rhombohedral MgCdZnSe3 [#160] (on the lattice of MgCdZnS3) was studied in HSE, where its calculated Eg (direct) equals 2.551 eV.